Computed values

Sc5GaTe4 (No. 87), neutral Sc vacancy (next to 1 Ga and 5 Te), 30-atom supercell, elemental reference states by DFT (PBEsol) → defect formation energy 1.48 eV